near-interface Si dangling bond (back-bonds: 2 Si, 1 O) + H, Hf0.5Zr0.5O2/SiO2/Si(001), depth 0.5 Å in the Si, lower (001) face against SiO2, interface 4; r2SCAN meta-GGA (remark: one site in one model; this method missed its lab check); length of the Si-H bond, charge 0 1.488 Å; Si-H stretch harmonic vibrational frequency in the 0 charge state 2179 cm-1; anharmonic Si-H stretch wavenumber, charge state 0 2108 cm-1; harmonic ω(Si-D) at charge state 0 1568 cm-1; anharmonic Si-D stretch wavenumber at charge state 0 1531 cm-1
an O vacancy with added 2 H near the interface of amorphous HfO2 on amorphous SiO2, 5.5 Å into the amorphous SiO2 from interface 1; r2SCAN meta-GGA (remark: one site in one model; this method missed its lab check); length of the Si-H bond, charge 0 1.452 Å; Si-H stretch harmonic vibrational frequency in the 0 charge state 2410 cm-1; anharmonic Si-H stretch wavenumber, charge state 0 2352 cm-1; harmonic ω(Si-D) at charge state 0 1734 cm-1; anharmonic Si-D stretch wavenumber at charge state 0 1704 cm-1
H-decorated S_Si near the interface of a HfO2/SiO2 stack on Si0.75Ge0.25(001) strained to the Si lattice, 2.5 Å inside Si0.75Ge0.25 from interface 1, the top Si0.75Ge0.25 (001) surface capped by SiO2; r2SCAN meta-GGA (remark: one site in one model; this method missed its lab check); length of the Si-H bond, charge +1 1.473 Å; Si-H stretch harmonic vibrational frequency in the +1 charge state 2276 cm-1; anharmonic Si-H stretch wavenumber, charge state +1 2202 cm-1; harmonic ω(Si-D) at charge state +1 1638 cm-1; anharmonic Si-D stretch wavenumber at charge state +1 1600 cm-1